Q: What does ωB97M-V/SMD//B3LYP-D4 with no outer waters give for [WO2(HPO4)(H2PO4)(OH)(H2O)]2− in water (distorted octahedral, singlet, ligand bound by 2 phosphoryl O, protonated at phosphoryl O ×3; ligand, in any protonation state: phosphate)?
A: The intrinsic atomic orbital charge on the most positive H is 0.435 e.

Q: What does ωB97M-V/SMD//B3LYP-D4 with no outer waters give for [WO(HO2)(H2O2)(O2)(OH)] in water (roughly pentagonal bipyramidal, singlet, ligand bound by 3 O and 2 OH, protonated at O and coordinated O ×2; ligand, in any protonation state: peroxide)?
A: The intrinsic atomic orbital charge on the most positive H is 0.450 e.